DFT results

monoclinic HfTaSe4 in C2/m; r²SCAN+rVV10; formation energy from the elements: -1.20 eV per atom
monoclinic Bi7GaV24O72 in C2; DFT-r2SCAN; formation energy from the elements: -2.27 eV per atom
rock-salt HfC in Fm-3m; r²SCAN+rVV10; formation energy from the elements: -1.12 eV per atom [lab value: formation enthalpy -55 kcal/mol, or -1.19 eV/atom (cubic face-centered)]
tetragonal CaZr2Ir2 in P4/mbm; DFT-r2SCAN; formation energy from the elements: -0.66 eV per atom
InGeTe3 in R-3; r²SCAN+rVV10; formation energy from the elements: -0.27 eV per atom
orthorhombic Sr2Zn3 in Cmcm; DFT-r2SCAN; formation energy from the elements: -0.23 eV per atom
monoclinic Y6BiS3 in P21/m; DFT-r2SCAN; formation energy from the elements: -1.53 eV per atom
orthorhombic Sr3Hg2Sn3 in Cmcm; DFT-r2SCAN; formation energy from the elements: -0.66 eV per atom
monoclinic ordered AgIn0.5Ga0.5TeSe in C2; r²SCAN+rVV10; formation energy from the elements: -0.40 eV per atom
triclinic BaGa2GeS6 in P1; r²SCAN+rVV10; formation energy from the elements: -1.13 eV per atom
Rh18Zn10SnB8 in P4/mbm; DFT-r2SCAN; formation energy from the elements: -0.47 eV per atom
orthorhombic LaIrIn4 in Cmcm; DFT-r2SCAN; formation energy from the elements: -0.57 eV per atom